DFT results

r2SCAN+rVV10 run on pristine am-InGaZnO4 surface, Cl atom (bonded to Zr) of intact adsorbed ZrCl4, adsorbed at an areal density of 0.86/nm² (remark: one small patch, and a learned potential made the glass) finished: bond distance R(Cl–Zr) = 2.35 Å, height relative to the topmost heavy atom of the surface before adsorption = 2.8 Å
r2SCAN+rVV10 run on Si0.5Ge0.5(100)(2×1) surface with one hydrogen atom bonded to each end of every dimer, Cl atom (bonded to Zr; one of 4 alike) of intact adsorbed ZrCl4, adsorbed at an areal density of 0.82/nm² (remark: one random arrangement of the alloy) finished: bond distance R(Cl–Zr) = 2.33 Å, height relative to the topmost heavy atom of the surface before adsorption = 4.2 Å
r2SCAN+rVV10 run on (0001) surface of β-Si3N4 with NH2 and NH coverages of 6.0 and 6.0 nm⁻², Cl atom (in Cl3Zr; bonded to Zr; accepting an H bond from N; one of 2 alike) of the adsorbed product of the step N-H* + ZrCl4 → N-ZrCl3* + HCl, adsorbed at an areal density of 0.67/nm² (remark: the product may have lower forms) finished: bond distance R(Cl–Zr) = 2.54 Å, H···A hydrogen-bond length (accepted from N) = 2.31 Å, height relative to the topmost heavy atom of the surface before adsorption = 2.3 Å